DFT results

At the HSE06+D3 level, BaGeOTeSe (space group P2_12_12_1, orthorhombic) shows a net magnetic moment μ of 0.00 Bohr magnetons per atom. At the r²SCAN level, U2TaC3 (space group R-3m, rhombohedral) shows an E_hull (compound itself excluded from the hull) of 4 meV/atom and a density of states at the Fermi level of 0.86 per eV per atom. According to r²SCAN+U, NiPtGe2O6 (space group Cmmm) has a G of 88.4 GPa and an E of 232 GPa. According to PBEsol+DMFT at 600 K with a fixed double counting, Mn3Fe3O8 (space group R-3m, rhombohedral) (double counting: fixed, kelvin: 600) has a minimum of the magnetic-ion character at the VBM and at the CBM (DMFT, 0 if gapless or if the gap is set by a wide band) of 0.0 %. At the r²SCAN+rVV10 level, NaAs2F7 (space group Pnnm, orthorhombic) shows a net magnetic moment μ of 0.00 Bohr magnetons per atom. At the HSE06 level, LuBiCl3F3 (space group P-6, hexagonal) shows a formation energy per atom of -2.42 eV atom⁻¹. At the r²SCAN+U level, NaMnF3 (space group R3m, rhombohedral) shows a formation energy per atom of -2.88 eV atom⁻¹. At the r²SCAN+U level, Fe3O(TeO3)3Cl (space group P2_1/c, monoclinic) shows a B_0 of 68 GPa. According to r²SCAN, NbOs2Ir(101) (space group P4/mmm, tetragonal) has a vacuum work function of 4.47 eV. At the PBEsol level, calcite-type AlBO3 shows a net magnetic moment μ of 0.00 Bohr magnetons per atom. According to r²SCAN+rVV10, Li5NS (space group P-6m2, hexagonal) has a net magnetic moment μ of 0.00 Bohr magnetons per atom. At the r²SCAN level, Na2Ba4W2O11 (space group Amm2, orthorhombic) shows a volumetric mass density of 6.35 g cm⁻³, an E_hull (compound itself excluded from the hull) of -49 meV/atom and an E_coh per atom of 5.80 eV atom⁻¹. According to r²SCAN, Mn2PdAu2 (space group I4/mmm, tetragonal) has a largest local moment of 4.17 Bohr magnetons, a J_s of 0.00 T, an absolute spin polarisation at the Fermi level of 0.0 % and a magnetic energy difference ΔE = E_other − E_FM (lowest-energy other order) of -51 meV per magnetic atom. According to r²SCAN, TiO2 (space group Fd-3m) has a net magnetic moment μ of 0.00 Bohr magnetons per atom. At the r²SCAN level, RbBeAs (space group P4/nmm, tetragonal) shows a net magnetic moment μ of 0.00 Bohr magnetons per atom. At the HSE06 level, LaLu2BiO6 (space group Pmc21) shows a theoretical band gap of 4.43 eV.